Computed values

Calculations on monoclinic KZrPO5 (C2/c) with DFT-r2SCAN yield a lowest zone-center optical phonon frequency (negative if imaginary) of 52.17 cm^-1, a mean electronic dielectric constant ε∞ of 3.229 and a direction-averaged n(0) of 1.797.

With PET-OMat-S (machine-learned potential), we obtain for TiRh2Ge2 (I4/mmm) (+3% biaxial strain in the (001) plane, other dimensions held) a lowest zone-center optical phonon frequency (negative if imaginary) of -41.12 cm^-1.

With DFT-r2SCAN, we obtain for Mg2YAs2 (P-3m1) a lowest zone-center optical phonon frequency (negative if imaginary) of 129.0 cm^-1.

With DFT-PBEsol, we obtain for chalcopyrite MgGeSb2 (1.5 GPa) a lowest zone-center optical phonon frequency (negative if imaginary) of 28.07 cm^-1.

With optB88-vdW, we obtain for tetragonal NaMgBiO4 (I-4) (20 GPa) a lowest zone-center optical phonon frequency (negative if imaginary) of 59.75 cm^-1.

Calculations on tetragonal Cs2CdZrO4 (I-4) with DFT-r2SCAN yield a lowest zone-center optical phonon frequency (negative if imaginary) of 56.20 cm^-1.

With DFT-PBEsol, we obtain for monoclinic AuAgIn2 (Pm) (remark: doubtful: it relaxed to a cell whose proportions differ from the given one's by over 8%) a lowest zone-center optical phonon frequency (negative if imaginary) of 47.29 cm^-1.

With DFT-r2SCAN, we obtain for rhombohedral In3Al2P2Sb3 (R3m) ((0001)-plane biaxial strain: +3%, cell clamped out of plane) a lowest zone-center optical phonon frequency (negative if imaginary) of 32.75 cm^-1.

With MACE-MPA-0 (machine-learned potential), we obtain for rhombohedral InGa6P7 (R3m) ((0001) in-plane biaxial strain of +1%) a lowest zone-center optical phonon frequency (negative if imaginary) of 40.15 cm^-1.

With DFT-PBEsol, we obtain for tetragonal LaNiGa (P4/nmm) a lowest zone-center optical phonon frequency (negative if imaginary) of 76.02 cm^-1.

With HISS, we obtain for cubic LiCo2Si (Fm-3m) a lowest zone-center optical phonon frequency (negative if imaginary) of 318.0 cm^-1.

With SevenNet-l3i5+D3(BJ) (machine-learned potential), we obtain for CuAu-ordered CuInS2 (P-4m2) a lowest zone-center optical phonon frequency (negative if imaginary) of 57.70 cm^-1.

Calculations on tetragonal KCu2VO4 (I-42m) with DFT-PBEsol yield a lowest zone-center optical phonon frequency (negative if imaginary) of 35.42 cm^-1.

Calculations on hexagonal CsBaCO3F (P-6m2) with DFT-r2SCAN yield a lowest zone-center optical phonon frequency (negative if imaginary) of 68.21 cm^-1, a mean electronic dielectric constant ε∞ of 2.432, a direction-averaged n(0) of 1.560 and a ne − no of -0.099.

With MACE-MPA-0 (machine-learned potential), we obtain for Rb2BaSn2Te4 (C2/m) a lowest zone-center optical phonon frequency (negative if imaginary) of 29.48 cm^-1.

With DFT-r2SCAN, we obtain for tetragonal Pb3Hf2O7 (I4/mmm) (lattice parameters set to Ba3Hf2O7 values) a lowest zone-center optical phonon frequency (negative if imaginary) of -120.4 cm^-1.

Calculations on cubic LiNbPtZn (F-43m) with DFT (LDA) yield a lowest zone-center optical phonon frequency (negative if imaginary) of 190.5 cm^-1.

Calculations on tetragonal V4CrFe (P4/mmm) with BEEF-vdW yield a lowest zone-center optical phonon frequency (negative if imaginary) of 118.8 cm^-1.

With DFT-PBEsol, we obtain for Ta3TiW2C3 (P3m1) a lowest zone-center optical phonon frequency (negative if imaginary) of 21.98 cm^-1.

Calculations on monoclinic NbAsP (C2/m) with SevenNet-0 (machine-learned potential) yield a lowest zone-center optical phonon frequency (negative if imaginary) of 87.20 cm^-1.

Calculations on tetragonal CaSnN2 (I-42d) with DFT-PBEsol yield a lowest zone-center optical phonon frequency (negative if imaginary) of 154.1 cm^-1.

With rev-vdW-DF2, we obtain for ZrPt2Se6 (P-3m1) a lowest zone-center optical phonon frequency (negative if imaginary) of 23.33 cm^-1.

With DFT-PBEsol, we obtain for cubic MgLu3N (Pm-3m) a lowest zone-center optical phonon frequency (negative if imaginary) of 89.97 cm^-1.

With DFT-PBEsol, we obtain for trigonal CoNiCu (P3m1) a lowest zone-center optical phonon frequency (negative if imaginary) of 115.5 cm^-1.

Calculations on trigonal InGa5P3Bi3 (P3m1) with PET-OMat-S (machine-learned potential) yield a lowest zone-center optical phonon frequency (negative if imaginary) of 21.05 cm^-1.

Calculations on α-tungsten diphosphide ([100] axis strained uniaxially by -3%) with DFT-r2SCAN yield a lowest zone-center optical phonon frequency (negative if imaginary) of 133.7 cm^-1.

Calculations on tetragonal Ba2TlVO6 (I4/m) (lattice parameters set to Ba2TlNbO6 values) with DFT-HSE06 (remark: doubtful) yield a lowest zone-center optical phonon frequency (negative if imaginary) of -162.3 cm^-1.

With DFT-PBEsol, we obtain for trigonal MgGeSe2 (P-3m1) a lowest zone-center optical phonon frequency (negative if imaginary) of 72.08 cm^-1.

With PET-OMat-S (machine-learned potential), we obtain for orthorhombic ordered HgS0.6Te0.4 (Imm2) a lowest zone-center optical phonon frequency (negative if imaginary) of 15.52 cm^-1.

With rVV10, we obtain for molybdenum trioxide-II ([001] axis strained uniaxially by +0.75%) a lowest zone-center optical phonon frequency (negative if imaginary) of 90.66 cm^-1.

Calculations on orthorhombic PNO (I2_12_12_1) ([100] axis strained uniaxially by -0.8%) with DFT-r2SCAN yield a lowest zone-center optical phonon frequency (negative if imaginary) of 231.9 cm^-1, a mean electronic dielectric constant ε∞ of 3.054 and a direction-averaged n(0) of 1.748.

Calculations on hexagonal Ba2ZnCuP2 (P-6m2) with DFT-PBEsol yield a lowest zone-center optical phonon frequency (negative if imaginary) of 77.96 cm^-1.